## sodium copper niobium sulfide NaCuNb2S4 (#156)
r2SCAN results
magnetization M: 0.0 μB per atom

## thorium niobium tin germanide Th3NbSn4Ge (#63)
r2SCAN results
magnetization M: 0.0 μB per atom

## lithium chromium fluoride Li2CrF4 (#12)
r2SCAN+U results
magnetization M: 0.0 μB per atom

## protactinium rhodium arsenide PaRhAs (#194)
r2SCAN results
magnetization M: 0.3 μB per atom

## potassium vanadium fluoride KV2F6 (#123)
PBEsol results
remark: the magnetic order is undecided
magnetization M: 0.0 μB per atom

## intermetallic YMgPt2 (#225)
r2SCAN results
magnetization M: 0.0 μB per atom

## cesium barium plutonium oxide Cs2BaPuO6 (#225)
r2SCAN results
magnetization M: 0.0 μB per atom

## magnesium rhodium arsenide MgRh6As4 (#187)
r2SCAN results
magnetization M: 0.0 μB per atom